With r2SCAN+rVV10, we obtain for MoO(P2O7) (C2/m, monoclinic) (remark: without LO-TO splitting) a highest Γ-point phonon frequency of 1301 cm^-1.

With r2SCAN, we obtain for the Al 2p core level of SrAl12O19 (P63/mmc) (reference: aluminium, in space group 225) a core-level binding energy referenced to the VBM of 72.48 eV, a chemical shift of the core level of -0.22 eV, an initial-state contribution to the binding energy shift of -2.73 eV and a final-state contribution to the CLS of 2.51 eV.

With r2SCAN, we obtain for D019 Fe3Sn (P63/mmc, hexagonal) (for T = 300 K) a cubic-to-harmonic force ratio in percent at classical thermal displacements of 18, a percentage of the inverse lifetime of heat-carrying phonons due to four-phonon collisions of 6 and a coherence contribution to lattice thermal conductivity in percent of 13.

Calculations on InSbSe3 (Cmc21, orthorhombic) with r2SCAN+rVV10 (remark: has imaginary modes) yield a min. phonon freq. (imag. as negative) of -11 cm^-1 and a highest lattice vibrational frequency of 225 cm^-1.

Calculations on WO(P2O7) (C2/m) (at 300 K) with r2SCAN+rVV10 yield a cubic-to-harmonic force ratio in percent at classical thermal displacements of 13, a percentage of the inverse lifetime of heat-carrying phonons due to four-phonon collisions of 21 and a coherence contribution to lattice thermal conductivity in percent of 7.

With r2SCAN, we obtain for Y2(SO4)3 (R-3c, rhombohedral) a wavenumber of the highest-lying longitudinal polar phonon of 1273 cm^-1.

With r2SCAN, we obtain for CaBi6O4(PO4)4 (P-1, triclinic) (for T = 300 K) a lattice heat conductivity of 1.1 W/(m·K), a lattice thermal conductivity κ_pure of isotopically pure material of 1.1 W/(m·K), a κL at 100 nm grain size of 1.0 W/(m·K), a lattice thermal diffusivity of 0.52 mm²/s, an isochoric volumetric heat capacity of 2.22 MJ/(m³ K) and a heat-capacity-weighted relative anharmonic linewidth (% of phonon frequency) of 4.6.

Calculations on negative charge carriers (e⁻) in alpha-BeI2 with HSE06 with spin–orbit coupling yield a S at carrier concentration 1e+18 cm⁻³ and T = 600 K of -614 μV/K, a S at carrier concentration 1e+19 cm⁻³ and T = 600 K of -416 μV/K, a S at carrier concentration 1e+20 cm⁻³ and T = 600 K of -223 μV/K and a S at carrier concentration 1e+21 cm⁻³ and T = 600 K of -75 μV/K.